Computed values

hafnium indium carbide MAX phase in No. 194 by r2SCAN meta-GGA -> formation enthalpy -0.82 eV atom⁻¹
scandium oxyiodide in No. 12 by r2SCAN+D4, averaged at 300 K -> ⟨mh*⟩ 0.79 m_0
BaZnAl3 in I4mm by r2SCAN with the coupling to phonons -> electronic specific heat coefficient γ calculated with r2SCAN 5.54 mJ/(mol K²)
A15 Mo₃Pt by PBEsol with the coupling to phonons -> Sommerfeld constant γ 18.81 mJ/(mol K²)